DFT results

compound, symmetry, method, volume [Å³/atom]
WReTe₂, "Pm, No. 6", LDA, 25.4